Task: estimate the r2SCAN result for orthorhombic MgZn3O4 (Cmmm, #65).
Answer: length of lattice vector a 6.019 Å, unit-cell parameter b 8.513 Å, unit-cell parameter c 3.016 Å, ρ_calc 6.113 g/cm3 and average nearest-neighbour interatomic distance 2.119 Å

Task: estimate the r2SCAN result for triclinic BeAg2PbTe3Se (P1, #1).
Answer: lowest ω_opt(Γ) (< 0 if imaginary) 29.66 cm-1